amorphous Ga2O3, Ga atom (with a share of the trapped electrons; neighbours O at 1.89, 2.02, 2.10 and 2.10 Å; nearest metal Ga at 2.54 Å; 1.51 Å from the defect) at an O vacancy holding one H (charge -1; as H on metal; the missing O was bonded to 3 Ga; nearest metals Ga at 1.4 Å, Ga at 1.5 Å, Ga at 2.6 Å, Ga at 2.8 Å and Ga at 3.4 Å); HSE06 ΔSCF on r²SCAN geometries (remark: not checked against measurements; a learned potential made the glass; the structure isn't a minimum in HSE06; metals trap two of the electrons; without the cell's charged background, about 0.2 eV higher per unit of positive charge); Ga 2p binding energy relative to the average for gallium in the defect-free film: -0.51 eV
amorphous ternary oxide containing gallium and zinc in a mole ratio of 1 to 1, Ga atom (with a share of the trapped electrons; neighbours O at 1.87, 1.90 and 1.92 Å; nearest metal Zn at 2.32 Å; 4.51 Å from the defect) at interstitial H (charge -1; as a hydroxyl; nearest metals Zn at 2.3 Å, Zn at 2.4 Å, Ga at 2.6 Å, Zn at 2.9 Å and Ga at 2.9 Å); r²SCAN ΔSCF (remark: not checked against measurements; a learned potential made the glass; metals trap two of the electrons; includes a lasting rearrangement of the glass; without the cell's charged background, about 0.2 eV higher per unit of positive charge); Ga 2p binding energy relative to the average for gallium in the defect-free film: -0.45 eV
amorphous ternary oxide containing indium and gallium in a mole ratio of 3 to 1, Ga atom (with a share of the trapped electrons; neighbours O at 1.86, 1.92 and 2.02 Å; nearest metal In at 2.68 Å; 2.37 Å from the defect) at interstitial H (charge -1; as a hydroxyl; nearest metals Ga at 2.3 Å, Ga at 2.4 Å, In at 2.8 Å, In at 3.0 Å and In at 3.1 Å); r²SCAN ΔSCF (remark: not checked against measurements; a learned potential made the glass; it may ionize in a larger cell; metals trap two of the electrons, and in HSE06 such forms are almost never as stable as charge +1; without the cell's charged background, about 0.2 eV higher per unit of positive charge); Ga 2p binding energy relative to the average for gallium in the defect-free film: -0.64 eV
amorphous indium gallium zinc oxide with an atomic ratio of In:Ga:Zn = 1:4:1, Ga atom (neighbours O at 1.90, 1.90, 1.90 and 2.14 Å; H at 1.68 Å; nearest metal Zn at 2.85 Å; 1.68 Å from the defect) at interstitial H (charge -1; as H on metal; nearest metals Ga at 1.7 Å, Zn at 1.9 Å, Zn at 2.6 Å, Ga at 3.1 Å and Ga at 3.3 Å); LAK ΔSCF on r²SCAN geometries (remark: not checked against measurements; a learned potential made the glass; usually not the lowest form at this charge; without the cell's charged background, about 0.2 eV higher per unit of positive charge); Ga 2p binding energy relative to the average for gallium in the defect-free film: -0.02 eV